Calculated properties

[binary-encounter-Bethe (BEB) theory on G0W0 levels//ωB97X-D3(BJ)] gaseous YCl2(NHtBu), name: (tert-butylamido)dichloroyttrium (remark: not checked against measurements): total electron ionization cross section at 10 eV = 0.135 Å², total electron ionization cross section at 12 eV = 0.836 Å², total electron ionization cross section at 15 eV = 4.12 Å², total electron ionization cross section at 20 eV = 10.1 Å², total electron ionization cross section at 30 eV = 18.1 Å², total electron ionization cross section at 50 eV = 24.5 Å²